Computed values

Ti3Ru [P4/mmm] by SCAN -> mean atomic volume 15.6 Å^3/atom
RbK₂P [Fm-3m] by PBEsol -> mean atomic volume 30.9 Å^3/atom
ZrV₂S₅Se [Cm] by rVV10 -> mean atomic volume 20.4 Å^3/atom
Ru₃ZnSi₂ [P4/mmm] by r2SCAN -> mean atomic volume 12.7 Å^3/atom
SrRu₂O₆ [P-31m], -3% biaxial strain in the (0001) plane by LDA -> mean atomic volume 12.8 Å^3/atom
CsYSe2 [P-3m1] by PBEsol -> mean atomic volume 31.5 Å^3/atom
Mo₂PtNi [Pmm2] by SevenNet-0 (machine-learned potential) -> mean atomic volume 14.5 Å^3/atom
MgTiNiCu [F-43m] by SCAN -> mean atomic volume 13.7 Å^3/atom
Fe₄Cu₅ [I4/mmm] by HISS (remark: doubtful: it relaxed to a cell whose proportions differ from the given one's by over 8%) -> mean atomic volume 13.0 Å^3/atom
CaScSb [P4/nmm] by r2SCAN -> mean atomic volume 27.2 Å^3/atom
Cu2ZnSnS3Se [P1], +2% uniaxial strain along [010] by PBEsol -> mean atomic volume 20.3 Å^3/atom
Cu₂MgSiO₄ [C2/m] by HSE06 -> mean atomic volume 10.2 Å^3/atom